Simulation summary

With scalar-relativistic CCSD(T), we obtain for an isolated pair of neutral H and In atoms (lowest electronic state found, relative to the separate atoms) (remark: not checked against measurements) an energy relative to the separated atoms at R = 1.2 Å of 1.592 eV, an energy relative to the separated atoms at R = 1.3 Å of -0.179 eV and an energy relative to the separated atoms at R = 1.4 Å of -1.324 eV.
Calculations on polar orthorhombic (Pca21) HfO2 with Ca on 3.12% of the cation sites and compensating vacancies on 1.56% of the O sites (clamped to the polar phase's (111) plane at +3% biaxial strain, in its own lowest orientation, one quasi-random Hf31CaO63 cell) with HSE06 on r2SCAN+rVV10 geometries (remark: not checked against measurements) yield an energy difference from the polar Pca2_1 film, E − E_film(Pca2_1) of 0.0 meV per formula unit.
Calculations on the transformation of H2O2 plus SiF2(OH)(OSiH3) into SiF2(OH)(OOH) plus SiH3(OH) under aqueous conditions (in pure water, 1 M undissociated molecules, continuum solvation only) with ωB97M-V/C-PCM//B3LYP-D4 (remark: checked against only a few measurements) yield a Δ_rG(25 °C) of 36.3 kJ/mol.
With RPBE, we obtain for F at the (11-22)[1-100] symmetric tilt grain boundary of hcp Ru (0.95 nm² per solute atom) (remark: only its sign in r2SCAN was checked against measurements) a free-surface minus interface segregation energy per solute atom (Rice-Wang, negative = embrittling), with the solute at its as-cleaved surface site of -3.89 eV.